Calculated properties

- La₂OS₂(010) slab in Pnma, d_slab = 6.1 Å: DFT (PBE) electron affinity 2.69 eV
- rhombohedral bismuth(III) iodide, ultrathin sheet, 1 layer thick: PBE0@PBE electron affinity 3.38 eV